First-principles data

With HSE06 at r2SCAN's lattice, we obtain for the N–Pt complex (N(Si)–Pt(Si)) in silicon (charge state +1, C_3v symmetry) a N–Si separation averaged over 3 neighbours of the defect's nitrogen atom (64-site supercell) of 1.909 angstrom.